Simulation summary

a polar o-phase (Pca21) Hf₀.₅Zr₀.₅O₂ (101) film with 4 layers of metal ions and vacuum on both sides (c-axis polarization, alternating hafnium and zirconium planes, uptake of 1 OH⁻ per 37 Å² on the positive face and as many H⁺ on the negative face) was studied in r2SCAN+rVV10 (remark: not checked against measurements), where its surface energy per unit area (mean of both faces, relative to the crystal and free H2O at 0 K) equals 1.46 J m-2, its formation energy relative to monoclinic P21/c bulk and gas-phase H₂O at 0 K equals 876.8 meV per cation, its parent-crystal ΔE vs. bulk monoclinic (P21/c) equals 38.7 meV per cation and its energy of reaction of the pristine film with H₂O, per charge pair formed on its faces (negative if exothermic) equals -2.819 eV. a free-standing (1̄11) slab of monoclinic (P21/c) ZrO₂ with 5 cation layers (with 1 × (2 N in place of 3 O) per side per cell, in-plane cell area 44 Å²) was studied in r2SCAN on r2SCAN+rVV10 geometries (remark: not checked against measurements), where its surface energy per unit area (mean of both faces, relative to the crystal and free NH3 and H2O at 0 K) equals 3.07 J m-2, its E_rel w.r.t. bulk monoclinic P21/c, NH₃(g) and H₂O(g) at 0 K equals 850.8 meV per cation, its energy of the substituted film plus released H₂O minus that of the bare film plus consumed NH₃, per 3 O replaced by 2 N equals 5.350 eV and its magnitude of the vacuum-level offset between the two faces equals 0.01 eV. a free-standing (110) slab of monoclinic (P21/c) HfO₂ with 8 cation layers (1 O replaced by NH on each surface per 38 Å² cell) was studied in r2SCAN on r2SCAN+rVV10 geometries (remark: not checked against measurements), where its surface energy per unit area (mean of both faces, relative to the crystal and free NH3 and H2O at 0 K) equals 2.17 J m-2, its E_rel w.r.t. bulk monoclinic P21/c, NH₃(g) and H₂O(g) at 0 K equals 639.7 meV per cation and its formation energy per NH replacing one O of the pristine slab, using NH₃ and producing H₂O (negative if favorable) equals 1.187 eV.